La5CS4 (space group I4/m), (110) slab, thickness t = 12.9 Å by GGA-PBEsol → specific surface energy 0.85 J/m^2
LaNiCuSi2 (space group I-4m2), (100) slab, thickness t = 6.1 Å by AM05 → E_vac − EF 3.52 eV
HfPd2Cu (space group I4/mmm) by r2SCAN meta-GGA → calculated band gap 0.00 eV
SnGe3Si10 (space group R3m), neutral Si vacancy (V(Si)) (site 4 of 10), 42-atom supercell, referenced to the pure elements by GGA-PBEsol → ΔEf 0.59 eV
Cs2UO4 (space group I4/mmm), (100) slab, thickness t = 8.7 Å by r2SCAN+D3(BJ)-ATM → specific surface energy 0.60 J/m^2
Bi6Sb4SeS (space group C2/m) by PET-OMat-S (machine-learned potential) → Debye characteristic temperature from elastic data 148.7 K
NaBaIrH6 (space group F-43m), Ru incorporated on the Ir sublattice (Ru(Ir)), on 1 of 4 sublattice sites by PBEsol+DMFT → largest long-lived d-shell local moment in the paramagnetic state 1.036 μ_B, instantaneous d-shell moment (maximum over sites) 1.481 μ_B
UPtAl (space group P-62m), (10-10) slab, thickness t = 5.9 Å by PBEsol+SOC (remark: doubtful: the cells may be in different spin or electronic states, so their differences needn't come from the stated change) → density of states within about 0.2 eV of the Fermi energy 2.152 states/eV per atom, largest local magnetic moment (spin contribution) 2.084 μ_B, max. abs. orbital moment on a single atom 2.829 μ_B
TlSe-type InGaTe2, (100) slab, thickness t = 16.5 Å by TM → electron affinity 4.77 eV
Pt6Cu2Zn (space group Fmmm) by DFT-LDA → density of states within about 0.4 eV of the Fermi energy 0.898 states/eV per atom
VPt4Pd2 (space group C2/m) by rMS-RPBEl (remark: doubtful: it includes the strain energy of another functional's geometry) → E_form -0.29 eV atom⁻¹
Hg3ZnSe4 (space group I-42m), Al substituting for Hg (site 2 of 2), 1 in 12 by HSE06 hybrid DFT → calculated largest energy gap near the Fermi level 0.403 eV, calculated electronic gap between occupied and empty levels 0.000 eV
ZrMoGe (space group Pnma), (001) slab, thickness t = 8.3 Å by HSE12s (remark: doubtful: it includes the strain energy of another functional's geometry) → specific surface energy 2.49 J/m^2
Ag2Cd4Tl2S7Cl (space group P1), pair in the middle configuration by HSE06 hybrid DFT → calculated largest energy gap near the Fermi level 1.224 eV, calculated electronic gap between occupied and empty levels 1.224 eV
TaWSe4 (space group Pmma), atomically thin sheet, layer number N = 1 by rVV10 → density of states within about 0.2 eV of the Fermi energy 0.572 states/eV per atom
KScS2 (space group R-3m) by HSE06 hybrid DFT → calculated largest energy gap near the Fermi level 2.822 eV, calculated electronic gap between occupied and empty levels 2.822 eV